Computed values

K6IrCrF12 (space group R-3m, #166) was studied in rSCAN (remark: doubtful: it includes the strain energy of another functional's geometry), where its formation energy equals -2.78 eV per atom.
Within rev-vdW-DF2, PbSnS3 (space group R3m, #160) is found to have a formation energy of -0.47 eV per atom.
Within r²SCAN, CdSnHg2Se4 (space group Pmmm, #47) is found to have a formation energy of -0.33 eV per atom.
Within vdW-DF, Li3RuC4 (space group Immm) (remark: doubtful: it includes the strain energy of another functional's geometry) is found to have a formation energy of 0.06 eV per atom.